Simulation summary

| formula | system | functional | remark | result |
|---|---|---|---|---|
| (2×2)-O_hcp/Ru(0001) at θ_O = 0.25 | S atom (in F3S, which has no bond to the surface; bonded to 3 F) of reacted SF6 (split into F3S (with no bond to the surface) and 3 × F (on Ru)), 0.99 nm⁻² coverage | RPBE ΔSCF on r²SCAN+rVV10 geometries | not checked against measurements; other products may be lower; a charge-transfer final state, so the main line may lie higher | S 2p3/2 BE shift from S with 6 bonded F neighbors in SF6 vapor (WF of the adsorbate-free surface added) -6.34 eV |
| α-cristobalite SiO2(101) slab with single (Q3) silanols at a coverage of 4.9 nm⁻² | S atom (in Cl2HHfS; bonded to H and Hf; accepting an H bond from O) of the adsorbed product of the step O-HfCl3* + H2S → O-HfCl2(SH)* + HCl (earlier: HfCl4 binds at O-H and loses Cl as HCl), 0.61 nm⁻² coverage | r²SCAN ΔSCF on r²SCAN+rVV10 geometries | not checked against measurements; the product may have lower forms | shift in S 2p3/2 core ionisation energy relative to sulfur attached to 2 H in H2S gas -2.23 eV; initial-state part of BE(S 2p3/2) − BE(2p3/2 of S bonded to 2 H in H2S gas) -0.35 eV; screening term in ΔE_B(S 2p3/2) relative to S bound to 2 H in H2S(g) -1.88 eV |